1. Si(111):H with a single H on every topmost Si atom, Cl atom (bonded to Si of the surface) of reacted SOCl2 (split into ClOS (on Si) and Cl (on Si)), at a coverage of 0.87/nm²: HSE06 ΔSCF on r2SCAN+rVV10 geometries (remark: its lab check passed, but had no case like this; other products may be lower) Cl 2p3/2 BE (vs. E_vac of the adsorbate-free surface, one-point calibration to experiment) 204.01 eV
2. bare C54-phase TiSi2(001), Cl atom (bonded to Ti of the surface) of reacted SiH3Cl (split into SiH3 (on Si and Ti) and Cl (on Ti)), at a coverage of 0.64/nm²: RPBE ΔSCF on r2SCAN+rVV10 geometries (remark: its lab check passed, but had no case like this; the thin slab distorts; the surface is metastable, as it has a lower form; other products may be lower) EB(Cl 2p3/2) (EF = 0, calibrated to one experimental line) 198.04 eV
3. amorphous HfO2 with 6.7 OH per nm², Cl atom (bonded to W; accepting an H bond from O; one of 5 alike) of intact adsorbed WCl6, coverage 0.84 per nm²: r2SCAN ΔSCF on r2SCAN+rVV10 geometries (remark: its lab check passed, but had no case like this; one small patch, and a learned potential made the glass; at best metastable, as a reacted form is lower; a bond of the surface opens) Cl 2p3/2 BE (vs. E_vac of the adsorbate-free surface, one-point calibration to experiment) 202.65 eV
4. pristine GaN(10-10), Cl atom (in Cl2HSi; bonded to Si, and to Ga of the surface) of reacted SiHCl3 (split into Cl2HSi (on Ga and N) and Cl (on Ga)), at a coverage of 1.01/nm²: r2SCAN ΔSCF on r2SCAN+rVV10 geometries (remark: its lab check passed, but had no case like this; other products may be lower) Cl 2p3/2 BE (vs. E_vac of the adsorbate-free surface, one-point calibration to experiment) 205.30 eV
5. bare β-Ga2O3(010), Cl atom (bonded to Hf, and to 2 Ga of the surface) of intact adsorbed HfCl4, coverage 0.73 per nm²: HSE06 ΔSCF on r2SCAN+rVV10 geometries (remark: its lab check passed, but had no case like this; the surface is metastable, as it has a lower form; at best metastable, as a reacted form is lower; a bond of the surface opens) Cl 2p3/2 BE (vs. E_vac of the adsorbate-free surface, one-point calibration to experiment) 205.77 eV
6. Au(111) (clean surface), Cl atom (bonded to 3 Au of the surface) of the adsorbed product of the step TiCl4 → TiCl3* + Cl*, at a coverage of 0.86/nm²: RPBE ΔSCF on r2SCAN+rVV10 geometries (remark: its lab check passed, but had no case like this; the real surface's full reconstruction is left out; the product may have lower forms) EB(Cl 2p3/2) (EF = 0, calibrated to one experimental line) 197.50 eV
7. hydroxylated α-Al2O3 (0001) facet with bridge-bonded OH at a surface concentration of 15.3/nm², Cl atom (in Cl2OV; bonded to V; accepting an H bond from O; Cl-V 2.29 Å) of the adsorbed product of the step O-H* + VOCl3 → O-VOCl2* + HCl, at a coverage of 0.73/nm²: r2SCAN ΔSCF on r2SCAN+rVV10 geometries (remark: its lab check passed, but had no case like this; the product may have lower forms) Cl 2p3/2 BE (vs. E_vac of the adsorbate-free surface, one-point calibration to experiment) 202.14 eV
8. α-cristobalite SiO2(101) with 4.9 single silanols per nm², Cl atom (in Cl2Si; bonded to Si; accepting an H bond from O; one of 2 alike) of the adsorbed product of the step O-H* + O-SiCl3* → (O)2SiCl2* + HCl (earlier: SiCl4 binds at O-H and loses Cl as HCl), coverage 0.61 per nm²: HSE06 ΔSCF on r2SCAN+rVV10 geometries (remark: its lab check passed, but had no case like this; the product may have lower forms) Cl 2p3/2 BE (vs. E_vac of the adsorbate-free surface, one-point calibration to experiment) 206.47 eV
9. clean CoSi2(111) surface with Si–Co–Si trilayer termination, Cl atom (bonded to Ga) of intact adsorbed GaCl3, at a coverage of 0.91/nm²: RPBE ΔSCF on r2SCAN+rVV10 geometries (remark: its lab check passed, but had no case like this; partly dissociated, with a bond stretched by over 18%; at best metastable, as a reacted form is lower) EB(Cl 2p3/2) (EF = 0, calibrated to one experimental line) 198.51 eV
10. bare Rh(111), Cl atom (in Cl4Ta; bonded to Ta, and to Rh of the surface; one of 3 alike) of the adsorbed product of the step TaCl5 → TaCl4* + Cl*, coverage 1.01 per nm²: PBEsol ΔSCF on r2SCAN+rVV10 geometries (remark: its lab check passed, but had no case like this; the product may have lower forms) EB(Cl 2p3/2) (EF = 0, calibrated to one experimental line) 198.62 eV
11. Pd(111) (clean surface), Cl atom (in Cl3Si; bonded to Si; one of 2 alike) of reacted SiCl4 (split into Cl3Si (on Pd) and Cl (on Pd)), at a coverage of 0.95/nm²: r2SCAN ΔSCF on r2SCAN+rVV10 geometries (remark: its lab check passed, but had no case like this; other products may be lower) EB(Cl 2p3/2) (EF = 0, calibrated to one experimental line) 198.28 eV
12. pristine InP(110), Cl atom (bonded to In of the surface) of reacted SiHCl3 (split into Cl2HSi (on P) and Cl (on In)), at a coverage of 0.68/nm²: HSE06 ΔSCF on r2SCAN+rVV10 geometries (remark: its lab check passed, but had no case like this; other products may be lower) Cl 2p3/2 BE (vs. E_vac of the adsorbate-free surface, one-point calibration to experiment) 202.56 eV
13. Ir(111)-(2×2)-O (θ = 1/4, fcc sites), Cl atom (in ClSn; bonded to Sn) of reacted SnCl4 (split into ClSn (on Ir) and 3 × Cl (on Ir)), at a coverage of 0.98/nm²: RPBE ΔSCF on r2SCAN+rVV10 geometries (remark: its lab check passed, but had no case like this; other products may be lower) EB(Cl 2p3/2) (EF = 0, calibrated to one experimental line) 197.79 eV
14. clean Ge(100)-p(2×2) surface with asymmetric dimers, Cl atom (bonded to Ge of the surface) of reacted SiH3Cl (split into SiH3 (on Ge) and Cl (on Ge)), at a coverage of 0.78/nm²: HSE06 ΔSCF on r2SCAN+rVV10 geometries (remark: its lab check passed, but had no case like this; other products may be lower) Cl 2p3/2 BE (vs. E_vac of the adsorbate-free surface, one-point calibration to experiment) 203.04 eV
15. pristine GaAs(110), Cl atom (in Cl3Si; bonded to Si; one of 6 alike) of the adsorbed product of the step Si2Cl6 → SiCl3* + SiCl3* (SiCl3 = trichlorosilyl), at a coverage of 0.74/nm²: PBEsol ΔSCF on r2SCAN+rVV10 geometries (remark: its lab check passed, but had no case like this; the product may have lower forms) Cl 2p3/2 BE (vs. E_vac of the adsorbate-free surface, one-point calibration to experiment) 204.25 eV
16. TiN(111), with a full layer of NH in the places of the next N, Cl atom (bonded to Al; accepting 2 H bonds from N) of intact adsorbed AlMe2Cl, coverage 1.08 per nm²: RPBE ΔSCF on r2SCAN+rVV10 geometries (remark: its lab check passed, but had no case like this; an idealized termination; a bond of the surface opens; the hole is probably overscreened in this small cell) EB(Cl 2p3/2) (EF = 0, calibrated to one experimental line) 198.79 eV
17. bare AlN(10-10), Cl atom (bonded to Al of the surface) of reacted SiHCl3 (split into Cl2HSi (on Al and N) and Cl (on Al)), coverage 1.08 per nm²: r2SCAN ΔSCF on r2SCAN+rVV10 geometries (remark: its lab check passed, but had no case like this; other products may be lower) Cl 2p3/2 BE (vs. E_vac of the adsorbate-free surface, one-point calibration to experiment) 203.85 eV
18. clean diamond(100)-(2×1) surface with symmetric dimers, Cl atom (bonded to Mo) of intact adsorbed MoO2Cl2, at a coverage of 0.99/nm²: r2SCAN ΔSCF on r2SCAN+rVV10 geometries (remark: its lab check passed, but had no case like this; partly dissociated, with a bond stretched by over 18%) Cl 2p3/2 BE (vs. E_vac of the adsorbate-free surface, one-point calibration to experiment) 203.53 eV
19. bare hexagonal La2O3(0001), Cl atom (bonded to 2 La of the surface) of reacted Si2Cl6 (split into Cl4Si2 (on La and O) and 2 × Cl (on La)), coverage 0.83 per nm²: r2SCAN ΔSCF on r2SCAN+rVV10 geometries (remark: its lab check passed, but had no case like this; other products may be lower; a little less sure, as it converged slowly) Cl 2p3/2 BE (vs. E_vac of the adsorbate-free surface, one-point calibration to experiment) 202.16 eV
20. clean (-111) face of ZrO2 in the monoclinic phase, Cl atom (bonded to Al, and to Zr of the surface; one of 2 alike) of intact adsorbed AlCl3, at a coverage of 0.75/nm²: HSE06 ΔSCF on r2SCAN+rVV10 geometries (remark: its lab check passed, but had no case like this; at best metastable, as a reacted form is lower) Cl 2p3/2 BE (vs. E_vac of the adsorbate-free surface, one-point calibration to experiment) 204.37 eV
21. bare (0001) β-Si3N4, Cl atom (bonded to Si; Cl-Si 2.09 Å; one of 2 alike) of intact adsorbed Si2Cl6, at a coverage of 0.67/nm²: r2SCAN ΔSCF on r2SCAN+rVV10 geometries (remark: its lab check passed, but had no case like this; the surface is metastable, as it has a lower form; partly dissociated, with a bond stretched by over 18%; at best metastable, as a reacted form is lower) Cl 2p3/2 BE (vs. E_vac of the adsorbate-free surface, one-point calibration to experiment) 204.75 eV
22. W(110) (clean surface), Cl atom (in AlCl2; bonded to Al, and to W of the surface) of the adsorbed product of the step AlCl3 → AlCl2* + Cl*, at a coverage of 0.88/nm²: RPBE ΔSCF on r2SCAN+rVV10 geometries (remark: its lab check passed, but had no case like this; the product may have lower forms) EB(Cl 2p3/2) (EF = 0, calibrated to one experimental line) 198.59 eV
23. bare NiSi(010), in the setting Pnma, whose b is the shortest axis, Cl atom (bonded to W) of intact adsorbed WCl5, coverage 0.89 per nm²: RPBE ΔSCF on r2SCAN+rVV10 geometries (remark: its lab check passed, but had no case like this; the thin slab distorts; the surface is metastable, as it has a lower form; at best metastable, as a reacted form is lower; a charge-transfer final state, so the main line may lie higher) EB(Cl 2p3/2) (EF = 0, calibrated to one experimental line) 197.85 eV
24. pristine bixbyite-type In2O3(111), Cl atom (bonded to 2 In of the surface) of reacted BCl3 (split into BCl2 (on O) and Cl (on In)), at a coverage of 0.56/nm²: r2SCAN ΔSCF on r2SCAN+rVV10 geometries (remark: its lab check passed, but had no case like this; other products may be lower) Cl 2p3/2 BE (vs. E_vac of the adsorbate-free surface, one-point calibration to experiment) 203.51 eV
25. surface-hydroxylated anatase TiO2(001) (4.7 OH_t/nm²), Cl atom (bonded to Si) of intact adsorbed SiHCl3, at a coverage of 0.78/nm²: r2SCAN ΔSCF on r2SCAN+rVV10 geometries (remark: its lab check passed, but had no case like this; the real surface's full reconstruction is left out) Cl 2p3/2 BE (vs. E_vac of the adsorbate-free surface, one-point calibration to experiment) 205.14 eV
26. hydroxylated wurtzite ZnO(0001) surface with 5.6 OH per nm² in bridge sites, Cl atom (bonded to 2 Zn of the surface; accepting an H bond from O) of reacted HCl (split into Cl (on Zn) and H (on O)), at a coverage of 0.92/nm²: r2SCAN ΔSCF on r2SCAN+rVV10 geometries (remark: its lab check passed, but had no case like this; the slab has an unscreened polarization field; the slab's own field lowers the top's lines by roughly 0.2 eV against the substrate's; other products may be lower) Cl 2p3/2 BE (vs. E_vac of the adsorbate-free surface, one-point calibration to experiment) 201.89 eV
27. Ru(0001), with a quarter layer of O in hcp hollows (2×2), Cl atom (in Cl3Si; bonded to Si; Cl-Si 2.02 Å) of the adsorbed product of the step Si2Cl6 → SiCl3* + SiCl3* (SiCl3 = trichlorosilyl), coverage 0.99 per nm²: PBEsol ΔSCF on r2SCAN+rVV10 geometries (remark: its lab check passed, but had no case like this; the product may have lower forms) EB(Cl 2p3/2) (EF = 0, calibrated to one experimental line) 200.09 eV
28. Pt(111) (clean surface), Cl atom (in ClF; bonded to F, and to Pt of the surface) of reacted ClF3 (split into ClF (on Pt) and 2 × F (on Pt)), at a coverage of 0.94/nm²: RPBE ΔSCF on r2SCAN+rVV10 geometries (remark: its lab check passed, but had no case like this; other products may be lower) EB(Cl 2p3/2) (EF = 0, calibrated to one experimental line) 199.44 eV
29. pristine MgO(100), Cl atom (bonded to Si, and to Mg of the surface; Cl-Si 2.11 Å, Cl-surface Mg 2.75 Å) of intact adsorbed SiHCl3, at a coverage of 0.71/nm²: r2SCAN ΔSCF on r2SCAN+rVV10 geometries (remark: its lab check passed, but had no case like this; a bond of the surface opens) Cl 2p3/2 BE (vs. E_vac of the adsorbate-free surface, one-point calibration to experiment) 204.21 eV
30. hydroxylated bixbyite Y2O3(111) substrate with 3.1 × 10¹⁴ bridging OH groups/cm², Cl atom (in ClMoO2; bonded to Mo, and to Y of the surface) of reacted MoO2Cl2 (split into ClMoO2 (on O and Y) and Cl (on Y)), at a coverage of 0.52/nm²: HSE06 ΔSCF on r2SCAN+rVV10 geometries (remark: its lab check passed, but had no case like this; other products may be lower) Cl 2p3/2 BE (vs. E_vac of the adsorbate-free surface, one-point calibration to experiment) 202.67 eV
31. pristine InAs(110), Cl atom (in Cl3Hf; bonded to Hf; Cl-Hf 2.33 Å; one of 2 alike) of the adsorbed product of the step HfCl4 → HfCl3* + Cl*, at a coverage of 0.64/nm²: PBEsol ΔSCF on r2SCAN+rVV10 geometries (remark: its lab check passed, but had no case like this; the product may have lower forms) Cl 2p3/2 BE (vs. E_vac of the adsorbate-free surface, one-point calibration to experiment) 204.57 eV
32. H/Si0.5Ge0.5(100)-(2×1) with two H per dimer, one on each atom, Cl atom (in Cl5Si2; bonded to Si; one of 5 alike) of the adsorbed product of the step Si-H* + Si2Cl6 → Si-Si(SiCl3)Cl2* + HCl (SiCl3 = trichlorosilyl), at a coverage of 0.82/nm²: PBEsol ΔSCF on r2SCAN+rVV10 geometries (remark: its lab check passed, but had no case like this; one random arrangement of the alloy; the product may have lower forms) Cl 2p3/2 BE (vs. E_vac of the adsorbate-free surface, one-point calibration to experiment) 204.81 eV